Simulation summary

[DFT-r2SCAN] Zr4CuGe [P4/mcc]: net spin moment = 0.00 μ_B/atom
[DFT-r2SCAN] Nb3Sb [No. 223]: net spin moment = 0.00 μ_B/atom
[DFT-r2SCAN] Ba2Au17 [R-3m]: net spin moment = 0.00 μ_B/atom
[DFT-r2SCAN] Y3Au4Zn2 [Imm2]: net spin moment = 0.00 μ_B/atom